First-principles data

compound & space group & system & functional & remark & result \\
\hline
cubic Ni₃Si & #221 & Iᵢ diffusion, at the energy minimum I displaces one Si atom and sits on its lattice site & RPBE on rescaled r2SCAN geometries & not checked against measurements; the lowest interstitial has a host atom off its site, which may take a high barrier to reach; the whole cell distorts with the interstitial, so it may depend much on the cell's size; the small cell strains the interstitial, raising its energy; the small cell strains the saddle, raising its energy; a lower path may have been missed; reaching this path from the most stable site may cost more & migration energy for three-dimensional diffusion excluding zero-point energy 1.79 eV; migration energy Em for three-dimensional diffusion including r2SCAN ZPE 1.78 eV \\
interstitial H near the interface of SiO2 on relaxed Si0.25Ge0.75(001) & - & 1.2 Å into the amorphous SiO2 from interface 2, bonded to 1 Ge at charge +1, bonded to 1 Si at charge -1, Fermi level at the VBM of Si0.25Ge0.75, against H2 molecules & HSE06 & one site in one model; not checked against measurements & formation energy, charge state +1 1.06 eV \\
amorphous In-Ga-Zn oxide (In:Ga:Zn = 2:3:1) & - & O atom (bonded to 3 Ga; 3.24 Å from the defect) at an O vacancy (charge +2; the missing O was bonded to 2 In, 1 Ga and 1 Zn; nearest metals In at 2.0 Å, Zn at 2.0 Å, In at 2.4 Å, Ga at 2.6 Å and Ga at 3.6 Å) & r2SCAN & not checked against measurements; a learned potential made the glass; without the cell's charged background, about 0.2 eV higher per unit of positive charge; with the core hole its sign may differ & O 1s binding energy shift without final-state effects, relative to the O average in the defect-free film 0.80 eV; ΔEB(O 1s, initial state) with respect to the same site in the defect-free cell 0.06 eV \\
an extra Mo atom in amorphous Na2Si2O5 & - & charge 0, mean over cells & r2SCAN & a learned potential made the glass & Bader atomic charge of Mo at the migration starting point 1.25 e; net magnetic moment (spin) before the hop 2 μB; d_min(Mo–X), X = any atom, migration initial state 1.88 angstrom; network deformation energy of the glass in the initial configuration of the diffusion hop 9.28 eV \\
SiO₂(101) (α-cristobalite, OSiMe3: 2.4 nm⁻², OH: 2.4 nm⁻²) & - & C atom (in a molecule with no bond to the surface; bonded to 2 H and 2 C; one of 2 alike) of intact adsorbed BuOH, adsorption density 0.61 nm⁻² & PBEsol ΔSCF on r2SCAN+rVV10 geometries & its lab check passed, but had no case like this; one of several forms of this termination & C 1s binding energy (referenced to the vacuum level of the adsorbate-free surface, calibrated to one measured line) 289.43 eV \\
single Nb adatom on uncoated GaN(101̄0) & - & - & r2SCAN+rVV10 & - & minimum adatom–N distance at the TS of the lowest-barrier hop 1.92 angstrom; adatom height at the transition state of the easiest hop, relative to the clean surface's outermost atom 1.85 angstrom; QTAIM (Bader) charge at the saddle point of the lowest-barrier hop 0.77 e; magnitude of the adatom's Hirshfeld spin moment at the transition state of the lowest-barrier hop 2.69 μB \\
F-doped Σ7 (0001) twist grain boundary in hcp Ru & - & one segregated atom for every 1.33 nm² of boundary & r2SCAN & only its sign was checked against measurements & Δ(2γ_int) per solute atom in the Rice-Wang model, solute in the as-cleaved position (negative = embrittling) -2.16 eV; change in the Griffith work of interfacial separation due to the solute (solute left at the site where cleavage finds it) -0.26 J m⁻² \\
B3 AlAs & - & Ti_Al defect, total spin moment of 0 μB in the +1 charge state and 1 μB in the 0 charge state & HISS & such values missed their lab check & reorganisation energy λ for q = +1, starting at the q = 0 equilibrium geometry 0.21 eV; Huang–Rhys factor in charge state +1, starting from the geometry of charge state 0 7.6; 1D effective phonon energy ħΩ, charge +1, +1/0 CCD 26 meV; reorganisation energy λ for q = 0, starting at the q = +1 equilibrium geometry 0.22 eV; Huang–Rhys factor in charge state 0, starting from the geometry of charge state +1 7.7; 1D effective phonon energy ħΩ, charge 0, +1/0 CCD 27 meV \\